| crystal | space group | system | experimental value | method | cell length a [Å] | mass per unit volume [g/cc] | avg. NN distance r_NN [Å] | shortest center-to-vertex distance in the Ga coordination polyhedron [Å] | distance from gallium to the furthest atom in its first coordination sphere [Å] |
|---|---|---|---|---|---|---|---|---|---|
| γ-gallium selenide | R3m | biaxially strained by +2% in the (0001) plane | unstrained GaSe (hexagonal, P63/mmc): density = 5.03 g/cm³; unstrained GaSe (hexagonal, c = 23.86 polytype, R3m): a = 3.74, c = 23.86 Å | r2SCAN+D3(BJ) | 3.829 | 4.920 | 2.456 | 2.433 | 2.479 |